wurtzite GaAs in P63mc (+2% biaxial strain in the (10-10) plane) was studied in Tersoff (force field), where its lowest optical-branch frequency at the BZ center (negative for an imaginary mode) equals 91.77 cm-1.

fluorite-type CoSi2 (biaxially strained by -0.8% in the (001) plane) was studied in vdW-DF2, where its lowest optical-branch frequency at the BZ center (negative for an imaginary mode) equals 281.7 cm-1.

Within GGA-PBE, hexagonal-diamond Ge in P6_3/mmc (biaxially strained by +1.2% in the (10-10) plane) is found to have a lowest optical-branch frequency at the BZ center (negative for an imaginary mode) of 53.36 cm-1.

Within Stillinger-Weber (force field), Zn2STe in P3m1 (biaxially strained by -1.5% in the (11-20) plane) is found to have a lowest optical-branch frequency at the BZ center (negative for an imaginary mode) of 84.10 cm-1.

Ga4Sb3P in P-43m (fixed In4Sb3P cell) was studied in MACE-MPA-0 (machine-learned potential), where its lowest optical-branch frequency at the BZ center (negative for an imaginary mode) equals 72.44 cm-1.

Within GGA-PBE, a sheet of MoS2 (+1.2% biaxial strain in its plane) is found to have a lowest optical-branch frequency at the BZ center (negative for an imaginary mode) of 272.6 cm-1.

In2AlGaO6 in R3 was studied in SevenNet-0 (machine-learned potential), where its lowest optical-branch frequency at the BZ center (negative for an imaginary mode) equals 130.9 cm-1.

Within PET-MAD-S 1.6 (machine-learned potential), GaGe11 in Cm (remark: doubtful: it relaxed to a cell whose proportions differ from the given one's by over 8%) is found to have a lowest optical-branch frequency at the BZ center (negative for an imaginary mode) of 26.88 cm-1.

Within PET-OMat-S (machine-learned potential), K2PtC2 in P-3m1 (biaxially strained by +4.5% in the (11-20) plane) is found to have a lowest optical-branch frequency at the BZ center (negative for an imaginary mode) of 43.99 cm-1.

Within GGA-PBE, Pb3MgSe4 in R-3m is found to have a lowest optical-branch frequency at the BZ center (negative for an imaginary mode) of 37.11 cm-1.

Within GGA-PBEsol, ScAl2N3 in P3m1 (on the lattice of GaAl2N3) is found to have a lowest optical-branch frequency at the BZ center (negative for an imaginary mode) of 102.0 cm-1.

Within PET-OMAD-S (machine-learned potential), Sn2Ge3SiN8 in Cm (+1.5% biaxial strain in the (001) plane, other dimensions held) is found to have a lowest optical-branch frequency at the BZ center (negative for an imaginary mode) of 121.8 cm-1.

SnGe3 in P6_3mc ((0001)-plane biaxial strain: +1%, cell clamped out of plane) was studied in r²SCAN, where its lowest optical-branch frequency at the BZ center (negative for an imaginary mode) equals 41.91 cm-1.

A two-dimensional crystal of TaSbBr was studied in r²SCAN, where its lowest optical-branch frequency at the BZ center (negative for an imaginary mode) equals 76.88 cm-1.

ScOF in R-3m was studied in GGA-PBEsol, where its lowest optical-branch frequency at the BZ center (negative for an imaginary mode) equals 182.9 cm-1, its orientationally averaged electronic relative permittivity εr,∞ equals 3.977, its mean long-wavelength refractive index equals 1.994 and its birefringence (ne − no) equals -0.122.

PdCu3InBi in P-6m2 was studied in PET-MAD-S 1.6 (machine-learned potential), where its lowest optical-branch frequency at the BZ center (negative for an imaginary mode) equals -50.30 cm-1.